According to HSE06 hybrid DFT, BaCr2O4 (Pmmn) has a theoretical direct band gap of 4.10 eV. At the HSE06 hybrid DFT level, stannite CuZn2GaSe4 (I-42m) shows a theoretical direct band gap of 1.80 eV.